Computed values

1. polar orthorhombic HfO₂ (#29), scandium–hydrogen defect pair (Sc_Hf–Hᵢ), charge -1, spin 1/2, about C1 symmetry, nucleus: Hf with 7 O at 2.03 to 2.27 Å, 4.71 Å from the atom with the most spin: HSE06 (remark: hardly checked against measurements for such a metal; this charge is never the stable one; the electron may be partly the host's own; the orbital term is left out, and may be large; the isotropic part lacks core polarization) principal component of A(¹⁷⁷Hf) with the smallest absolute value 19.9 MHz, principal component of A(¹⁷⁷Hf) with the second-largest magnitude 20.3 MHz, principal component of A(¹⁷⁷Hf) with the largest absolute value 21.9 MHz